formula, case, method, remark, result
gas-phase reaction [Ti(OEt)4]2 → 2 Ti(OEt)4, -, a collision-limit estimate on ωB97M-V//PBE0-D3(BJ), not checked against measurements, log10 of the upper-bound first-order rate constant (s⁻¹) in the high-pressure limit at 200 °C 9.5; log10 of the upper-bound first-order rate constant (s⁻¹) in the high-pressure limit at 300 °C 11.6; log10 of the upper-bound first-order rate constant (s⁻¹) in the high-pressure limit at 400 °C 13.0
"dehydrated a-SiO2 surface carrying free OH groups (1.4 per nm²) alongside strained, exposed Si atoms", "N atom (bonded to H, C and N) of intact adsorbed 1,2,4-triazole, coverage 0.69 per nm²", r2SCAN ΔSCF on r2SCAN+rVV10 geometries, "not checked against measurements; one small patch, and a learned potential made the glass; the surface is metastable, as it has a lower form", "initial-state part of the N 1s shift (relative to N bonded to H, C and N in gaseous triazole) 2.30 eV"
antipolar orthorhombic (Pbca) Hf0.5Zr0.5O2 with Y on 6.25% of the cation sites and compensating vacancies on 1.56% of the O sites, "clamped to the polar phase's (001) plane at +2% biaxial strain, in its own lowest orientation, one quasi-random Hf15Zr15Y2O63 cell", r2SCAN+rVV10, not checked against measurements, "shortest axis of the pseudocubic unit cell 4.954 Å; pseudocubic lattice parameter bpc, with apc ≤ bpc ≤ cpc 5.156 Å; long-axis lattice parameter of the pseudocubic cell 5.368 Å"
gaseous GaMe2(SiMe3), -, PBE0-D3(BJ), -, r(Ga-C) between the central atom and the ligand 1.972 Å; r(Ga-Si) between the central atom and the ligand 2.415 Å; IAO charge on the central Ga 0.64 e; Q_Bader of the central Ga 0.95 e